{"compound": "cubic Ag2Ru2O7", "space_group": "No. 227", "system": "neutral point defect V_O", "method": "r2SCAN+U", "total magnetic moment difference (cell with one vacancy minus perfect cell) [μ_B]": 2.62}
{"compound": "ScZn", "space_group": "Pm-3m", "system": "neutral Sc vacancy", "method": "r2SCAN", "total magnetic moment difference (cell with one vacancy minus perfect cell) [μ_B]": 0.00}
{"compound": "monoclinic Sr9Fe5WO21", "space_group": "No. 8", "system": "neutral point defect V_O", "method": "r2SCAN+U", "total magnetic moment difference (cell with one vacancy minus perfect cell) [μ_B]": 2}
{"compound": "orthorhombic CdInAsTe", "space_group": "No. 31", "system": "neutral point defect V_Cd", "method": "r2SCAN", "total magnetic moment difference (cell with one vacancy minus perfect cell) [μ_B]": 0.00}
{"compound": "orthorhombic Ru2AlB2", "space_group": "No. 65", "system": "neutral point defect V_B", "method": "r2SCAN", "total magnetic moment difference (cell with one vacancy minus perfect cell) [μ_B]": 0.00}
{"compound": "monoclinic Y2Al2C3", "space_group": "No. 12", "system": "neutral point defect V_Al", "method": "r2SCAN", "total magnetic moment difference (cell with one vacancy minus perfect cell) [μ_B]": 0.00}
{"compound": "Y5TaWO12", "space_group": "C2", "system": "neutral W vacancy", "method": "r2SCAN", "total magnetic moment difference (cell with one vacancy minus perfect cell) [μ_B]": 0.00}
{"compound": "monoclinic Ba8Bi3AsSe2", "space_group": "No. 11", "system": "neutral point defect V_Se", "method": "r2SCAN", "total magnetic moment difference (cell with one vacancy minus perfect cell) [μ_B]": 0.00}
{"compound": "trigonal Ta5Sn2C4", "space_group": "No. 164", "system": "neutral point defect V_Sn", "method": "r2SCAN", "total magnetic moment difference (cell with one vacancy minus perfect cell) [μ_B]": 0.00}
{"compound": "ScPt7", "space_group": "I4/mmm", "system": "neutral Pt vacancy", "method": "r2SCAN", "total magnetic moment difference (cell with one vacancy minus perfect cell) [μ_B]": 0.00}
{"compound": "W5Re2C7", "space_group": "C2", "system": "neutral C vacancy", "method": "r2SCAN", "total magnetic moment difference (cell with one vacancy minus perfect cell) [μ_B]": 0.00}
{"compound": "rhombohedral ordered Ba0.2Ca0.8Te", "space_group": "No. 166", "system": "neutral point defect V_Te", "method": "r2SCAN+rVV10", "total magnetic moment difference (cell with one vacancy minus perfect cell) [μ_B]": 0.00}
{"compound": "monoclinic GeSi6N4", "space_group": "No. 4", "system": "neutral point defect V_N", "method": "r2SCAN", "total magnetic moment difference (cell with one vacancy minus perfect cell) [μ_B]": 1}
{"compound": "rhombohedral Ba2Mg2Sb2Te", "space_group": "No. 166", "system": "neutral point defect V_Te", "method": "r2SCAN+rVV10", "total magnetic moment difference (cell with one vacancy minus perfect cell) [μ_B]": 0.97}
{"compound": "tetragonal Zr4AgHg3", "space_group": "No. 139", "system": "neutral point defect V_Hg", "method": "r2SCAN", "total magnetic moment difference (cell with one vacancy minus perfect cell) [μ_B]": 0.29}